{"compound": "C12H10CoN6O6", "space_group": "#14", "method": "r²SCAN+rVV10", "exfoliation energy [meV/Å²]": 19.5, "exfoliation energy [meV/atom]": 40, "exfoliation energy without relaxing the layer [meV/Å²]": 27.5, "layer ionisation energy [eV]": 5.00}
{"compound": "hexagonal La2O3", "space_group": "P-3m1", "system": "N on O's site next to a vacancy of O", "method": "PBE0", "remark": "the host may rearrange around N_O–v_O(+8); N_O–v_O(+8) may not be converged; N_O–v_O(+7) has rearranged away from the named sites; N_O–v_O(+7) may not be converged; a level of N_O–v_O may be missing", "transition level above valence band (+8/+7) [eV]": 0.91}
{"compound": "FeB-type zirconium monosilicide", "system": "(001) slab, terminated by ZrSi over ZrSi", "method": "r²SCAN", "surface energy [J/m2]": 1.89}
{"compound": "mercury zinc selenide HgZn2Se3", "space_group": "#9", "system": "(33-1) slab, terminated by Se over HgZn2Se2, from the bulk band edges", "method": "HSE06", "ionization potential [eV]": 6.05}
{"compound": "titanium niobium nitride Ti3NbN4", "space_group": "#221", "system": "pair of Nb_Ti and Ti_Nb antisite defects, charge: 0", "method": "r²SCAN", "energy to exchange two nearby atoms [eV]": -0.13}
{"compound": "chalcopyrite magnesium germanium arsenide", "system": "As-on-Ge antisite", "method": "r²SCAN with HSE06 band edges", "transition level above valence band (+1/0) [eV]": 0.97, "transition level below conduction band (+1/0) [eV]": 0.54, "transition level above valence band (0/-1) [eV]": 1.37, "transition level below conduction band (0/-1) [eV]": 0.14}
{"compound": "sodium erbium oxide NaErO2", "space_group": "#15", "system": "native O interstitial", "method": "r²SCAN with HSE06 band edges", "zero phonon line (hole capture at charge -1) [eV]": 3.39, "relaxation energy (hole capture at charge -1) [eV]": 2.46, "mean phonon energy (hole capture at charge -1) [meV]": 36, "lower bound on the Huang Rhys factor (hole capture at charge -1)": 68.4, "classical barrier to nonradiative capture (hole capture at charge -1) [eV]": 0.09, "emission peak if radiative (hole capture at charge -1) [eV]": 0.93}
{"compound": "AlCuGeS4", "space_group": "#82", "system": "Ge-site vacancy", "method": "HSE06", "remark": "further charges may be stable", "transition level above valence band (+2/+1) [eV]": 0.02, "transition level below conduction band (+2/+1) [eV]": 2.95, "transition level above valence band (+1/0) [eV]": 0.14, "transition level below conduction band (+1/0) [eV]": 2.83, "transition level above valence band (0/-2) [eV]": 2.24, "transition level below conduction band (0/-2) [eV]": 0.73}